Computed values

When ordered Cd₀.₂Zn₀.₈Te [P3m1, no. 156] (under biaxial strain of +2% in the (0001) plane) is calculated with DFT (PBEsol), the wavenumber of the lowest-lying optical phonon at the Brillouin zone centre (negative if imaginary) is 15.39 1/cm.

We ran DFT (r2SCAN) on Sr₂Cu₂In [Immm, no. 71] and found that its wavenumber of the lowest-lying optical phonon at the Brillouin zone centre (negative if imaginary) is 91.87 1/cm.